Computed values

Task: estimate the r2SCAN result for a Pt substitutional on Ir (PtIr) in tetragonal Ir4InSe8 (space group I-4m2) (1 in every 8 substituted).
Answer: cell length a 7.538 Å, lattice parameter c 10.66 Å, mean dopant–neighbour distance over the 6 closest atoms 2.531 Å and per-atom volume change ΔV/V_0 0.842 %

Task: estimate the r2SCAN+D3(BJ) result for a neutral H interstitial defect (H_i) in orthorhombic ordered TiW0.5Mo0.5S4 (space group Imm2) (supercell size: 24 atoms) (remark: doubtful: the average over energy may be far from the value at the Fermi level itself, and can even change the other way).
Answer: N(E) within ~0.4 eV of E_F 0.262 states/eV per atom

Q: What does LDA give for Mg substituting for Sn in Ti4C2GeSn (space group P-6m2) (1 in 4)?
A: The N(E) within ~0.4 eV of E_F is 0.426 states/eV per atom.

Task: estimate the PBEsol result for the (100) surface of tetragonal LaCuNiGe2 (space group I-4m2) (6.3 Å slab) (remark: doubtful).
Answer: N(E) within ~0.2 eV of E_F 0.680 states/eV per atom